## M-phase (P21/c) Hf₀.₅Zr₀.₅O₂ (011) film with 8 layers of metal ions and vacuum on both sides, alternating Hf and Zr planes, 3 HF adsorbed per 38 Å² cell on each surface
r2SCAN+rVV10 results
remark: not checked against measurements; sensitive to the arrangement of H
mean bond length of OH bound to 3 cations (at the face with the lower vacuum level): 2.28 Å
mean Bader charge of OH bound to 3 cations (at the face with the lower vacuum level): -0.69 e
mean bond length of H2O bound to 1 cation (at the face with the lower vacuum level): 2.28 Å
mean Bader charge of H2O bound to 1 cation (at the face with the lower vacuum level): 0.06 e

## vacuum-separated ZrO₂ (011) slab containing 8 cation planes and constructed from the non-centrosymmetric orthorhombic structure (space group Pca2_1), P along [001], double-sided H₂O adsorption (3 per face) with 1 H⁺ removed at P+ and re-adsorbed at P−, all per 38 Å² cell
r2SCAN+rVV10 results
remark: not checked against measurements
mean bond length of OH bound to 3 cations (at the polarization's positive face): 2.28 Å
mean Bader charge of OH bound to 3 cations (at the polarization's positive face): -0.70 e